First-principles data

| Compound | Symmetry | Method | Remark | Result | measured |
|---|---|---|---|---|---|
| PdTi$_{2}$Zr | P4/mmm, No. 123 | DFT (r2SCAN) | metallic, and in good metals electrons carry most of the heat | electronic thermal conductivity by Wiedemann Franz at 300 K 18 W/(m K); bulk over shear modulus 2.27; longitudinal sound speed 5.39 km/s; transverse sound speed 2.84 km/s; mean sound speed 3.17 km/s; Debye temperature 362 K; minimum lattice thermal conductivity 0.91 W/(m K) | - |
| Sn$_{3}$Sr$_{2}$Zn | P6$_{3}$/mmc, No. 194 | DFT (r2SCAN) | metallic, and in good metals electrons carry most of the heat | electronic thermal conductivity by Wiedemann Franz at 300 K (PBEsol + spin-orbit coupling) 8.5 W/(m K); bulk over shear modulus 1.47; longitudinal sound speed 3.79 km/s; transverse sound speed 2.26 km/s; mean sound speed 2.51 km/s; Debye temperature 239 K; minimum lattice thermal conductivity 0.47 W/(m K) | - |
| AlTi$_{2}$ | Cmcm, No. 63 | DFT (r2SCAN) | metallic, and in good metals electrons carry most of the heat | electronic thermal conductivity by Wiedemann Franz at 300 K 12 W/(m K); bulk over shear modulus 1.60; longitudinal sound speed 7.02 km/s; transverse sound speed 4.10 km/s; mean sound speed 4.55 km/s; Debye temperature 530 K; minimum lattice thermal conductivity 1.3 W/(m K) | - |
| C$_{2}$GaGeV$_{4}$ | P$\bar{6}$m2, No. 187 | DFT (r2SCAN) | metallic, and in good metals electrons carry most of the heat | electronic thermal conductivity by Wiedemann Franz at 300 K 35 W/(m K); bulk over shear modulus 1.58; longitudinal sound speed 7.41 km/s; transverse sound speed 4.34 km/s; mean sound speed 4.81 km/s; Debye temperature 630 K; minimum lattice thermal conductivity 1.7 W/(m K) | - |
| Pd7In | Fm-3m | DFT (r2SCAN) | metallic, and in good metals electrons carry most of the heat | electronic thermal conductivity by Wiedemann Franz at 300 K 46 W/(m K); bulk over shear modulus 3.86; longitudinal sound speed 4.49 km/s; transverse sound speed 1.97 km/s; mean sound speed 2.23 km/s; Debye temperature 266 K; minimum lattice thermal conductivity 0.76 W/(m K) | - |
| GeS$_{5}$Sc$_{5}$ | C2/m, No. 12 | DFT (r2SCAN) | metallic, and in good metals electrons carry most of the heat | electronic thermal conductivity by Wiedemann Franz at 300 K 28 W/(m K); bulk over shear modulus 1.43; longitudinal sound speed 6.80 km/s; transverse sound speed 4.09 km/s; mean sound speed 4.53 km/s; Debye temperature 498 K; minimum lattice thermal conductivity 1.1 W/(m K) | - |
| Ti5Ge3C | P63/mcm | DFT (r2SCAN) | metallic, and in good metals electrons carry most of the heat | electronic thermal conductivity by Wiedemann Franz at 300 K 9.8 W/(m K); bulk over shear modulus 1.37; longitudinal sound speed 7.05 km/s; transverse sound speed 4.29 km/s; mean sound speed 4.74 km/s; Debye temperature 580 K; minimum lattice thermal conductivity 1.5 W/(m K) | - |
| Al$_{4}$Cu$_{2}$Rh | Cmmm, No. 65 | DFT (r2SCAN) | metallic, and in good metals electrons carry most of the heat | electronic thermal conductivity by Wiedemann Franz at 300 K 93 W/(m K); bulk over shear modulus 1.57; longitudinal sound speed 6.83 km/s; transverse sound speed 4.01 km/s; mean sound speed 4.44 km/s; Debye temperature 546 K; minimum lattice thermal conductivity 1.4 W/(m K) | - |
| PPd$_{5}$Sc | P4/mmm, No. 123 | DFT (r2SCAN) | metallic, and in good metals electrons carry most of the heat | electronic thermal conductivity by Wiedemann Franz at 300 K 37 W/(m K); bulk over shear modulus 2.81; longitudinal sound speed 5.18 km/s; transverse sound speed 2.55 km/s; mean sound speed 2.86 km/s; Debye temperature 342 K; minimum lattice thermal conductivity 0.93 W/(m K) | - |
| InMgRh$_{2}$ | P4/mmm, No. 123 | DFT (r2SCAN) | metallic, and in good metals electrons carry most of the heat | electronic thermal conductivity by Wiedemann Franz at 300 K 180 W/(m K); bulk over shear modulus 1.94; longitudinal sound speed 5.32 km/s; transverse sound speed 2.94 km/s; mean sound speed 3.28 km/s; Debye temperature 391 K; minimum lattice thermal conductivity 1.0 W/(m K) | - |
| ScPdPtZn | I-4m2 | DFT (r2SCAN) | metallic, and in good metals electrons carry most of the heat | electronic thermal conductivity by Wiedemann Franz at 300 K 72 W/(m K); bulk over shear modulus 2.75; longitudinal sound speed 4.60 km/s; transverse sound speed 2.28 km/s; mean sound speed 2.55 km/s; Debye temperature 304 K; minimum lattice thermal conductivity 0.81 W/(m K) | - |
| TiW7 | P4/mmm | DFT (r2SCAN) | metallic, and in good metals electrons carry most of the heat | electronic thermal conductivity by Wiedemann Franz at 300 K 140 W/(m K); bulk over shear modulus 2.18; longitudinal sound speed 5.18 km/s; transverse sound speed 2.76 km/s; mean sound speed 3.09 km/s; Debye temperature 366 K; minimum lattice thermal conductivity 0.94 W/(m K) | - |
| LiPtIn2 | Fm-3m | DFT (r2SCAN) | metallic, and in good metals electrons carry most of the heat | electronic thermal conductivity by Wiedemann Franz at 300 K 81 W/(m K); bulk over shear modulus 3.00; longitudinal sound speed 3.77 km/s; transverse sound speed 1.81 km/s; mean sound speed 2.03 km/s; Debye temperature 233 K; minimum lattice thermal conductivity 0.61 W/(m K) | - |
| Ge$_{5}$Ni$_{3}$Pr$_{2}$ | Ibam, No. 72 | DFT (r2SCAN) | metallic, and in good metals electrons carry most of the heat | electronic thermal conductivity by Wiedemann Franz at 300 K 24 W/(m K); bulk over shear modulus 1.83; longitudinal sound speed 4.98 km/s; transverse sound speed 2.80 km/s; mean sound speed 3.11 km/s; Debye temperature 359 K; minimum lattice thermal conductivity 0.88 W/(m K) | - |
| BMg$_{8}$Rh$_{4}$ | Fd$\bar{3}$m, No. 227 | DFT (r2SCAN) | metallic, and in good metals electrons carry most of the heat | electronic thermal conductivity by Wiedemann Franz at 300 K 23 W/(m K); bulk over shear modulus 2.69; longitudinal sound speed 5.20 km/s; transverse sound speed 2.59 km/s; mean sound speed 2.91 km/s; Debye temperature 335 K; minimum lattice thermal conductivity 0.87 W/(m K) | - |
| AlCuIrNi | F$\bar{4}$3m, No. 216 | DFT (r2SCAN) | metallic, and in good metals electrons carry most of the heat | electronic thermal conductivity by Wiedemann Franz at 300 K 100 W/(m K); bulk over shear modulus 3.03; longitudinal sound speed 5.22 km/s; transverse sound speed 2.50 km/s; mean sound speed 2.81 km/s; Debye temperature 362 K; minimum lattice thermal conductivity 1.1 W/(m K) | - |
| IrSi$_{3}$Y | I4mm, No. 107 | DFT (r2SCAN) | metallic, and in good metals electrons carry most of the heat | electronic thermal conductivity by Wiedemann Franz at 300 K 29 W/(m K); bulk over shear modulus 2.12; longitudinal sound speed 5.64 km/s; transverse sound speed 3.03 km/s; mean sound speed 3.39 km/s; Debye temperature 392 K; minimum lattice thermal conductivity 0.98 W/(m K) | - |
| Ga$_{4}$La | I4/mmm, No. 139 | DFT (r2SCAN) | metallic, and in good metals electrons carry most of the heat | electronic thermal conductivity by Wiedemann Franz at 300 K 29 W/(m K); bulk over shear modulus 3.41; longitudinal sound speed 3.87 km/s; transverse sound speed 1.78 km/s; mean sound speed 2.00 km/s; Debye temperature 218 K; minimum lattice thermal conductivity 0.55 W/(m K) | - |
| AgCa$_{2}$NRh | P4/mmm, No. 123 | DFT (r2SCAN) | metallic, and in good metals electrons carry most of the heat | electronic thermal conductivity by Wiedemann Franz at 300 K 88 W/(m K); bulk over shear modulus 1.87; longitudinal sound speed 5.14 km/s; transverse sound speed 2.87 km/s; mean sound speed 3.20 km/s; Debye temperature 356 K; minimum lattice thermal conductivity 0.85 W/(m K) | - |
| Fe2MnSi | Fm-3m | DFT (r2SCAN) | metallic, and in good metals electrons carry most of the heat | electronic thermal conductivity by Wiedemann Franz at 300 K (PBEsol) 8.1 W/(m K); bulk over shear modulus 1.61; longitudinal sound speed 7.37 km/s; transverse sound speed 4.30 km/s; mean sound speed 4.77 km/s; Debye temperature 642 K; minimum lattice thermal conductivity 1.8 W/(m K) | - |
| Mg$_{2}$Ni$_{2}$Sn | Immm, No. 71 | DFT (r2SCAN) | metallic, and in good metals electrons carry most of the heat | electronic thermal conductivity by Wiedemann Franz at 300 K 65 W/(m K); bulk over shear modulus 2.30; longitudinal sound speed 4.98 km/s; transverse sound speed 2.61 km/s; mean sound speed 2.92 km/s; Debye temperature 341 K; minimum lattice thermal conductivity 0.87 W/(m K) | - |
| L12 Rh$_{3}$Zr | - | DFT (r2SCAN) | metallic, and in good metals electrons carry most of the heat | electronic thermal conductivity by Wiedemann Franz at 300 K 62 W/(m K); bulk over shear modulus 1.91; longitudinal sound speed 5.98 km/s; transverse sound speed 3.32 km/s; mean sound speed 3.70 km/s; Debye temperature 444 K; minimum lattice thermal conductivity 1.1 W/(m K) | Debye temperature 436 K (calorimetric) |
| GaN$_{2}$Ti$_{4}$ | Cmcm, No. 63 | DFT (r2SCAN) | metallic, and in good metals electrons carry most of the heat | electronic thermal conductivity by Wiedemann Franz at 300 K 21 W/(m K); bulk over shear modulus 1.61; longitudinal sound speed 8.00 km/s; transverse sound speed 4.66 km/s; mean sound speed 5.17 km/s; Debye temperature 666 K; minimum lattice thermal conductivity 1.8 W/(m K) | - |
| Ge$_{6}$Rh$_{4}$Y | I$\bar{4}$2m, No. 121 | DFT (r2SCAN) | metallic, and in good metals electrons carry most of the heat | electronic thermal conductivity by Wiedemann Franz at 300 K 11 W/(m K); bulk over shear modulus 2.32; longitudinal sound speed 5.35 km/s; transverse sound speed 2.80 km/s; mean sound speed 3.13 km/s; Debye temperature 359 K; minimum lattice thermal conductivity 0.91 W/(m K) | - |